DFT-PBEsol run on cubic Rb2SiH6 [Fm-3m, No. 225], at the lattice parameters of Cs2SiH6 finished: shear modulus (Hill average) = 8.13 GPa, Young's modulus (Hill average) = 19.12 GPa, elastic constant C11 = 21.72 GPa, elastic constant C12 = 3.85 GPa, elastic constant C44 = 7.64 GPa
PET-MAD-S 1.6 (machine-learned potential) run on BaCaF2 [R-3m] finished: shear modulus (Hill average) = 23.60 GPa, Young's modulus (Hill average) = 59.48 GPa, elastic constant C11 = 73.48 GPa, elastic constant C12 = 22.73 GPa, elastic constant C13 = 24.42 GPa, elastic constant C33 = 82.81 GPa
PET-OMat-S (machine-learned potential) run on tetragonal Sr2Ag2MnO2Se2 [I4/mmm, No. 139] finished: shear modulus (Hill average) = 32.77 GPa, Young's modulus (Hill average) = 83.60 GPa, elastic constant C11 = 117.6 GPa, elastic constant C12 = 55.22 GPa, elastic constant C13 = 37.06 GPa, elastic constant C33 = 80.80 GPa
PET-OMat-S (machine-learned potential) run on CrIrPd6 [P4/mmm] finished: shear modulus (Hill average) = 66.14 GPa, Young's modulus (Hill average) = 166.6 GPa, elastic constant C11 = 214.9 GPa, elastic constant C12 = 52.52 GPa, elastic constant C13 = 75.32 GPa, elastic constant C33 = 202.4 GPa